DFT results

| formula | symmetry | case | method | remark | result |
|---|---|---|---|---|---|
| 3C-SiC | F-43m | beryllium-on-silicon substitution, charge state -1, 1 unpaired electron, free-carrier scattering neglected, defect concentration 1 × 10²⁰ cm⁻³ | r2SCAN + T-matrix and Boltzmann transport | this method missed its lab check on dopants that give free carriers; the defect's scattering is probably a little low; leaves out scattering by the defect's spin or reorientation | average phonon-defect scattering rate at 2 THz 0.22 ns⁻¹; average phonon-defect scattering rate at 3 THz 1.2 ns⁻¹; average phonon-defect scattering rate at 4 THz 3.9 ns⁻¹; average phonon-defect scattering rate at 6 THz 24 ns⁻¹; average phonon-defect scattering rate at 8 THz 67 ns⁻¹; average phonon-defect scattering rate at 12 THz 100 ns⁻¹ |
| β-Si3N4 | - | phosphorus-on-nitrogen substitution, N(6h) site, q = 0, P relaxed off-center, defect concentration 1×10²⁰ cm⁻³ | PBEsol (partly with r2SCAN force constants) + T-matrix and Boltzmann transport | the same calculation in r2SCAN missed its lab check; this method makes the pure crystal's conductivity far too high | average phonon-defect scattering rate at 2 THz 0.63 ns⁻¹; average phonon-defect scattering rate at 3 THz 8.6 ns⁻¹; average phonon-defect scattering rate at 4 THz 39 ns⁻¹; average phonon-defect scattering rate at 6 THz 140 ns⁻¹; average phonon-defect scattering rate at 8 THz 110 ns⁻¹; average phonon-defect scattering rate at 12 THz 99 ns⁻¹ |
| ZnO | - | sulfur-on-oxygen substitution, neutral charge state, defect density 1×10²⁰ cm⁻³ | r2SCAN + T-matrix and Boltzmann transport | this method missed its lab check; the longest shear waves are probably too slow | average phonon-defect scattering rate at 0.5 THz 0.011 ns⁻¹; average phonon-defect scattering rate at 1 THz 0.17 ns⁻¹ |
| β-Ga2O3 | C2/m | niobium-on-gallium substitution, 1×10²⁰ defects per cm³ on octahedral gallium sites, each of charge +2, ignoring scattering by free electrons and holes | HSE06 (partly with r2SCAN force constants) + T-matrix and Boltzmann transport | the same calculation in r2SCAN missed its lab check on dopants that give free carriers; the defect's scattering is probably a little low; the longest shear waves are probably too slow | average phonon-defect scattering rate at 1 THz 1.0 ns⁻¹ |
| alpha-Al2O3 | - | gold-on-aluminum substitution, 1E20 defects/cc, defect charge +2, free-carrier scattering off | r2SCAN + T-matrix and Boltzmann transport | this method missed its lab check on dopants that give free carriers; the defect's scattering is probably a little low | average phonon-defect scattering rate at 2 THz 4.5 ns⁻¹; average phonon-defect scattering rate at 3 THz 42 ns⁻¹; average phonon-defect scattering rate at 4 THz 310 ns⁻¹; average phonon-defect scattering rate at 6 THz 200 ns⁻¹; average phonon-defect scattering rate at 8 THz 140 ns⁻¹; average phonon-defect scattering rate at 12 THz 160 ns⁻¹ |
| Si | - | argon interstitial defect, neutral charge state, defect density 1×10²⁰ cm⁻³ | HSE06 (partly with r2SCAN force constants) + T-matrix and Boltzmann transport | the same calculation in r2SCAN missed its lab check | average phonon-defect scattering rate at 1 THz 0.12 ns⁻¹; average phonon-defect scattering rate at 1.5 THz 0.68 ns⁻¹; average phonon-defect scattering rate at 2 THz 2.8 ns⁻¹; average phonon-defect scattering rate at 3 THz 41 ns⁻¹; average phonon-defect scattering rate at 4 THz 120 ns⁻¹; average phonon-defect scattering rate at 6 THz 160 ns⁻¹ |
| cubic BAs | F-43m | tin-on-boron substitution, 1E20 defects/cc, defect charge +1, free-carrier scattering off | r2SCAN + T-matrix and Boltzmann transport | this method missed its lab check on dopants that give free carriers | average phonon-defect scattering rate at 1.5 THz 0.88 ns⁻¹; average phonon-defect scattering rate at 2 THz 4.7 ns⁻¹; average phonon-defect scattering rate at 3 THz 280 ns⁻¹; average phonon-defect scattering rate at 4 THz 69 ns⁻¹; average phonon-defect scattering rate at 6 THz 64 ns⁻¹; average phonon-defect scattering rate at 8 THz 44 ns⁻¹ |
| AlN | - | manganese-on-aluminum substitution, defect charge +2, spin moment 2 μ_B, concentration 1·10²⁰ cm⁻³, neglecting scattering by free electrons and holes | HSE06 (partly with r2SCAN force constants) + T-matrix and Boltzmann transport | the same calculation in r2SCAN missed its lab check on dopants that give free carriers; the defect's scattering is probably a little low; leaves out scattering by the defect's spin or reorientation | average phonon-defect scattering rate at 2 THz 0.28 ns⁻¹; average phonon-defect scattering rate at 3 THz 1.6 ns⁻¹; average phonon-defect scattering rate at 4 THz 6.5 ns⁻¹; average phonon-defect scattering rate at 6 THz 82 ns⁻¹; average phonon-defect scattering rate at 8 THz 93 ns⁻¹; average phonon-defect scattering rate at 12 THz 130 ns⁻¹ |